Formula	System	Functional	Remark	Result
Si2H6(ads) → SiH3SiH2(ads) + H(ads) over Si-precovered (14.4 per nm²) Ru/Si-terminated RuSi(110) of the CsCl type	slab area 0.97 × 10⁻¹⁴ cm² per cell	optB88-vdW//rev-vdW-DF2	the same calculation in rev-vdW-DF2 missed its lab check on clean surfaces' barriers; the surface itself rearranges	reverse activation barrier from the separately adsorbed products 1.31 eV
the reaction SiH2Cl2* → SiH2Cl* + Cl* on Ni/Si-terminated NiSi(111) precovered with 1.9 dmap per nm²	1.54 nm² cell, dmap: 1-dimethylamino-2-propoxide	rev-vdW-DF2	this method missed its lab check on clean surfaces' barriers; the layer has a lower arrangement that the search missed; the barrier may be too high, as the path starts above the reactants' lowest state; only an estimate, as no saddle converged	reverse activation barrier from the separately adsorbed products 1.88 eV; energy of the transition state relative to the gas-phase reactant 0.19 eV
SiCl3* → SiCl2* + Cl* on the Ni-terminated δ-Ni2Si(100) surface (b < a < c setting) with 13.4 Si/nm² preadsorbed	slab area 1.05 × 10⁻¹⁴ cm² per cell	r2SCAN+rVV10//rev-vdW-DF2	the same calculation in rev-vdW-DF2 missed its lab check on clean surfaces' barriers; the surface itself rearranges; the layer rearranges into a higher form than its reference, and a lower one may exist; the barrier may be too high, as the path starts above the reactants' lowest state; the saddle has no imaginary mode on a rigid slab	reverse activation barrier from the separately adsorbed products 1.76 eV
the reaction HCHO* → HCO* + H* on Ru(0001) precovered with 2.5 acac per nm²	1.59 nm² cell, acac: acetylacetonate	RPBE//rev-vdW-DF2	an adsorbed state may be short-lived	reverse activation barrier from the separately adsorbed products 1.07 eV